Calculated properties

ZrPd2Sb in P6_3/mmc, no. 194, neutral missing Zr atom, 32-atom cell, from the pure elements by PET-OMat-S (machine-learned potential) => formation energy 2.59 eV
BaC2 in C2/c by r²SCAN+D3(BJ)-ATM => calculated widest gap near the Fermi level 2.274 eV, calculated gap between filled and empty levels 2.274 eV
Y2Fe2CSi2 in C2/m, no. 12 by r2SCAN => lattice constant a 10.53 Å, lattice constant b 3.914 Å, lattice constant c 6.733 Å, density 5.546 g/cm³, mean distance to the nearest neighbour 2.140 Å, β of the conventional cell 129.5 °
Ag2Se in Pnma, no. 62, (010) surface, 9.6 Å film by HISS+SOC => electron affinity 4.35 eV
Bi2Se2Te in R3m, sheet, 2 layers by rVV10 (remark: doubtful) => ionization energy 5.15 eV
HfCoIn5 in P4/mmm, neutral Hf-on-Co antisite, 28-atom cell, from the pure elements by N12 (remark: doubtful: it includes the strain energy of another functional's geometry) => formation energy 1.75 eV
Sr2LaRh in R3m, no. 160, (11-20) surface, 10.4 Å film by PBEsol => work function 2.55 eV
Zr6Ru2PtSi6 in Immm by vdW-DF2 (remark: doubtful: it includes the strain energy of another functional's geometry) => energy of mixing from Zr2RuSi2 and Zr2PtSi2 in the Immm structure 5.237 meV/atom